## Sc2Si4O11 [C2]
r²SCAN results
bulk modulus B0: 114 GPa